Computed values

According to HSE06, Al on Si's site next to a vacancy of N in beta-Si3N4 in P63/m (charge -1, spin 1/2, on the N site with 3 Si at a mean 1.73 Å, about Cs symmetry, nucleus: N with 3 Si at 1.72 to 1.75 Å, 4.55 Å from the atom with the most spin) has a ¹⁴N HFC principal value A_ii (lowest in magnitude) of 25.8 MHz, a ¹⁴N A-tensor eigenvalue of intermediate magnitude of 26.2 MHz, a ¹⁴N HFC tensor principal value of greatest magnitude of 38.6 MHz and a core-polarization contribution to the ¹⁴N isotropic hyperfine coupling constant of -3.70 MHz.
At the HSE06 level, the point defect Mn(Ga) in GaN (gallium nitride) (charge 0, spin 2, about C3v symmetry, nucleus: N with 3 Ga at 1.92 to 1.96 Å and 1 Mn at 2.00 Å, 2.0 Å from the atom with the most spin, mean of 3 alike) shows a ¹⁴N HFC principal value A_ii (lowest in magnitude) of 1.25 MHz, a ¹⁴N A-tensor eigenvalue of intermediate magnitude of 2.68 MHz, a ¹⁴N HFC tensor principal value of greatest magnitude of 4.03 MHz and a core-polarization contribution to the ¹⁴N isotropic hyperfine coupling constant of -0.33 MHz.
According to HSE06, the (V(Al) + H(i)) complex in AlN (aluminum nitride) (charge -1, spin 1/2, about Cs symmetry, nucleus: N with 3 Al at 1.80 to 1.82 Å, 3.36 Å from the atom with the most spin, mean of 2 alike) has a ¹⁴N HFC principal value A_ii (lowest in magnitude) of 2.37 MHz, a ¹⁴N A-tensor eigenvalue of intermediate magnitude of 2.40 MHz, a ¹⁴N HFC tensor principal value of greatest magnitude of 9.87 MHz and a core-polarization contribution to the ¹⁴N isotropic hyperfine coupling constant of -2.37 MHz.
At the HSE06 level, the (B(Si) + V(O)) complex in sinoite (disilicon dinitride oxide) (charge 0, spin 1/2, about C1 symmetry, nucleus: N with 3 Si at 1.71 to 1.74 Å, 1.74 Å from the atom with the most spin) shows a ¹⁴N HFC principal value A_ii (lowest in magnitude) of 27.2 MHz, a ¹⁴N A-tensor eigenvalue of intermediate magnitude of 27.6 MHz, a ¹⁴N HFC tensor principal value of greatest magnitude of 37.3 MHz and a core-polarization contribution to the ¹⁴N isotropic hyperfine coupling constant of -2.58 MHz.
At the HSE06 level, the (Ge(Si) + N(i)) complex in Si (silicon) (charge 0, spin 1/2, about Cs symmetry, nucleus: N with 3 Si at 1.73 to 1.77 Å, part of the defect, 1.73 Å from the atom with the most spin) (remark: rough, as it's sensitive to the k-mesh) shows a ¹⁴N HFC principal value A_ii (lowest in magnitude) of 4.21 MHz, a ¹⁴N A-tensor eigenvalue of intermediate magnitude of 4.42 MHz, a ¹⁴N HFC tensor principal value of greatest magnitude of 7.55 MHz and a core-polarization contribution to the ¹⁴N isotropic hyperfine coupling constant of -0.66 MHz.
According to HSE06, the point defect V(N) in BN (boron nitride) in F-43m (charge +2, spin 1/2, about Td symmetry, nucleus: N with 4 B at 1.54 to 1.57 Å, 3.78 Å from the atom with the most spin, mean of 12 alike) has a ¹⁴N HFC principal value A_ii (lowest in magnitude) of 0.89 MHz, a ¹⁴N A-tensor eigenvalue of intermediate magnitude of 0.92 MHz, a ¹⁴N HFC tensor principal value of greatest magnitude of 1.34 MHz and a core-polarization contribution to the ¹⁴N isotropic hyperfine coupling constant of -0.09 MHz.